Simulation summary

- KGd2Cl4F3 in Cmmm, No. 65: r²SCAN shear elastic modulus 21 GPa, modulus of elasticity 55 GPa
- NiTcO3 in P-1, No. 2: r²SCAN+U net magnetization 0.00 Bohr magnetons per atom